DFT results

r2SCAN+rVV10 gives a surface Mo atom (bonded to O and 10 Mo, and to C of the adsorbate; 1.1 Å below the adsorbate-free surface's top heavy atom) beside intact adsorbed CF2 on p(2×1)-O/Mo(110) (0.5 ML, threefold hollow) (coverage 0.89 per nm²) an internuclear distance of the molybdenum-oxygen bond of 2.04 Å, a minimum Mo–Mo bond length of 2.66 Å, a longest Mo-Mo bond distance of 3.23 Å and a Mo(surface)-C(adsorbate) bond distance of 2.11 Å.
HSE06 gives the complex formed by substitutional Al on the Mg site and substitutional N on the O site (Al_Mg–N_O) in MgO (in its lowest form at each charge) (remark: the pair may not be bound; the supercell may bias an open shell's anisotropy; not checked against measurements) a formation energy change ΔE_form at the VBM for defect charge +2 and a -1.5% hydrostatic change in cell volume of 41 meV, a formation energy change ΔE_form at the VBM for defect charge +2 and a +1.5% hydrostatic change in cell volume of -42 meV, an E_f(ε) − E_f(0) for charge state q = +2 with E_F at the VBM, biaxial strain ε = -2% in the (001) plane, most favorable orientation of 146 meV, an E_f(ε) − E_f(0) for charge state q = +2 with E_F at the VBM, biaxial strain ε = +2% in the (001) plane, most favorable orientation of -74 meV, a ΔE_form (-1% strain, uniaxial stress ∥ [110], q = +2, E_F at VBM, most stable orientation) of 66 meV and a ΔE_form (+1% strain, uniaxial stress ∥ [110], q = +2, E_F at VBM, most stable orientation) of 62 meV.
r2SCAN gives a Zn atom (bonded to 5 O; 2.32 Å from the defect) at interstitial H (charge -1; as a hydroxyl; nearest metals Zn at 2.3 Å, In at 2.4 Å, In at 2.5 Å, In at 3.0 Å and In at 3.2 Å) in amorphous oxide with a metal composition of In:Ga:Zn = 3:1:1 (remark: not checked against measurements; a learned potential made the glass; it may ionize in a larger cell; metals trap two of the electrons, and in HSE06 such forms are almost never as stable as charge +1; without the cell's charged background, about 0.2 eV higher per unit of positive charge; with the core hole its sign may differ) an initial-state ΔBE(Zn 1s) vs. the Zn mean in the defect-free film of -0.10 eV and a ΔE_B(Zn 1s, initial state) with respect to the same site in the defect-free cell of -0.38 eV.
ωB97M-V//ωB97X-D3(BJ) predicts that the gas-phase dissociative electron attachment e⁻ + Hf(NiPr2)(OMe)3 → Hf(OMe)3 + NiPr2⁻ (remark: not checked against measurements) has a minimum energy thermochemically required for the reaction at 0 K of 3.29 eV.
HISS gives the complex formed by substitutional P on the Si site and an interstitial H atom (P_Si–H_i) in α-quartz SiO2 (space group P3_221, No. 154) (net spin 0 μB at charge 0 and 1 μB at charge -1) (remark: one charge is never the lowest (negative U); one vibration describes it poorly; such barriers missed their lab check, and real ones can be far lower) a classical electron capture barrier at charge 0 from the configuration coordinate diagram of 0.57 eV.
HISS gives germanium dangling bond with two Ge neighbors and one O neighbor, near the interface between Ge(001) and Al2O3 (0.9 Å into the Ge from interface 1, the upper (001) face of Ge against Al2O3, total charge 0, reaction: Ge-H → bare Ge + H in a nearby bond) (remark: one path at one site in one model; the bonds that change differ from those named; not checked against measurements) a forward activation energy of 2.32 eV, a reverse barrier of 1.72 eV and a reaction energy of 0.61 eV.
optB88-vdW//rev-vdW-DF2 predicts that adsorbed MoF5 on the Si-terminated (110) surface of Mo3Si at a preadsorbed Si coverage of 17.7 atoms nm⁻² (1.35 nm² cell) (remark: the same calculation in rev-vdW-DF2 missed its lab check on clean surfaces; the surface itself rearranges; the search may have missed a lower arrangement of the layer) has an adsorbate binding energy (negative = attractive) of -2.12 eV.
LAK on r2SCAN geometries predicts that a Ga atom (bonded to 4 O; 3.90 Å from the defect) at interstitial H (charge -1; as H on metal; nearest metals In at 1.8 Å, In at 2.2 Å, Zn at 2.8 Å, In at 3.2 Å and Ga at 3.4 Å) in amorphous oxide with a metal composition of In:Ga:Zn = 3:2:1 (remark: such values missed their lab check; a learned potential made the glass; usually not the lowest form at this charge) has a ⁷¹Ga quadrupole coupling constant (C_Q) of 7.5 MHz.
r2SCAN on HSE06 geometries gives the complex formed by substitutional F on the O site and substitutional Zr on the La site (F_O–Zr_La) in hexagonal La2O3 (charge -1, spin 1/2, on the O site with 6 La at a mean 2.73 Å, about C1 symmetry, nucleus: F with 5 La at 2.61 to 2.93 Å and 2 O at 2.94 to 2.98 Å, part of the defect, 2.77 Å from the atom with the most spin) (remark: the cell is far too small for this state; in a test radical the isotropic part was over 25% off the all-electron value) a ¹⁹F isotropic hfc constant of 4.69 MHz and a ¹⁹F axial hyperfine parameter (A∥ − a_iso)/2 of 0.84 MHz.
HSE06-D3(BJ)//r2SCAN+rVV10 predicts that the reaction O-H* + MoO2Cl2 → O-MoO2Cl* + HCl (first ligand exchange) on hydroxylated monoclinic HfO2 (-111) with terminal OH, bridging OH and H2O densities of 2.3, 2.3 and 2.3 nm⁻² respectively (1.31 nm² cell) (remark: other bonds change too; the saddle covers only part of the step) has a calculated HOMO–LUMO gap of the thin slab at the TS (including surface states) of 2.48 eV.
HSE06 gives substitutional Fe on the Ti site (Fe_Ti) in rutile (TiO2) (charge -1, spin 5/2, about D2h symmetry) a total spin population on the Fe atoms of 4.29 electrons, a total spin population on the O atoms of 0.62 electrons and a total spin population on the Ti atoms of 0.09 electrons.
LAK on r2SCAN geometries gives a Zn atom (with a share of the trapped electrons; neighbours O at 1.93, 1.97 and 2.16 Å; nearest metal Ga at 2.37 Å; 4.59 Å from the defect) at an O vacancy holding one H (charge -1; as H on metal; the missing O was bonded to 2 Ga and 1 Zn; nearest metals Zn at 1.8 Å, Ga at 1.8 Å, Ga at 2.4 Å, Ga at 3.0 Å and Ga at 3.2 Å) in amorphous Ga-Zn oxide (Ga:Zn = 2:1) (remark: such values missed their lab check; a learned potential made the glass; it may ionize in a larger cell; metals trap two of the electrons) a ⁶⁷Zn NMR quadrupolar coupling parameter C_Q of 13.8 MHz and an electric-field-gradient (EFG) asymmetry η of 0.67.
PBEsol on r2SCAN+rVV10 geometries gives perovskite CaTiO3 with Ca partly replaced by 1 La and 1 K in 8 formula units (lowest arrangement found, stress-free, space group R3, pseudocubic axes a ≤ b ≤ c) (remark: not checked against measurements) a mean Z*_aa(O) of -3.01 e, an average Z*_bb(O) of -3.01 e and a mean O Born charge Z* parallel to the c axis of -3.01 e.
r2SCAN with HSE06 band edges gives substitutional Pd on the Ga site (Pd_Ga) in monoclinic Al7GaN8 (space group Cm, No. 8) (an ordered alloy) (remark: less sure for a partly filled d or f shell; an unsure finite-size correction; the host's gap may be too narrow) a (2-/3-) level relative to the valence band maximum of 4.40 eV and a (2-/3-) level's depth below the conduction band minimum of 0.83 eV.
rev-vdW-DF2 gives an adlayer of CH3CH(CH2)CH3 on Al-terminated D023-ZrAl3(110) (1.47 nm² cell) (remark: the surface itself rearranges; may be far too high, as forms that rebuild the surface were set aside) a surface work function at 6.1 adsorbates/nm² of 4.18 eV and a mean atoms-in-molecules (Bader) net charge per adsorbate at 6.1 per square nanometre of -0.71 e.
r2SCAN+rVV10 predicts that diamond(111), with one H on each top C atom, after replacing 1.1 H per nm² by F (0.88 nm² cell) has a number of broken back bonds per cell of 0.